Simulation summary

Calculations on a Sb dopant on a Si site (site 1 of 2) in orthorhombic Ti3TaSi4 (Pmmm, no. 47) (1-in-16 replacement) with GGA-PBEsol yield a lattice parameter along the a axis of 3.562 Å, a lattice parameter b of 4.428 Å, a cell parameter along the c axis of 7.557 Å, an average distance from the dopant site to its 12 nearest neighbors of 2.887 Å and a relative change in volume per atom of 2.923 %.
With GGA-PBEsol, we obtain for a neutral Cr monovacancy (site 3 of 4) in rhombohedral ordered Cr2S1.5Se1.5 (R3, no. 146) (vs. pure elements, 30 atoms/cell) (remark: doubtful) a formation enthalpy of 2.30 eV.
Calculations on a neutral Si vacancy in FeB-type TiSi (Pnma) (32-atom cell, Si-rich) with PET-OMAD-S (machine-learned potential) yield a formation enthalpy of 2.49 eV.
With GGA-PBEsol, we obtain for tetragonal Co5FeMn2 (I4/mmm, no. 139) a crystal density of 8.578 g/cc, an average distance from each atom to its closest neighbor of 2.437 Å, a lattice parameter along the a axis of 5.635 Å, a cell parameter along the c axis of 5.614 Å, an average distance from Fe to its 8 nearest neighbors of 2.437 Å and an average distance from Co to its 8 nearest neighbors of 2.437 Å.
With GGA-PBE, we obtain for the (11-20) surface of CaCN2 (R-3m) (5.6 Å film) a theoretical min. direct gap of 2.716 eV.
Calculations on GaAl4As5 (I-4) with HSE06 yield a theoretical min. direct gap of 2.521 eV.
With GGA-PBE, we obtain for a neutral H interstitial defect in hexagonal ordered Hf0.5Zr0.5N (P-6m2, no. 187) (vs. pure elements, 36 atoms/cell) a formation enthalpy of 0.52 eV.
Calculations on the orthorhombic Pb3SSe2 (001) surface (Immm, no. 71) (12.8 Å thick) with r²SCAN yield a conduction band minimum below the vacuum level of 3.62 eV.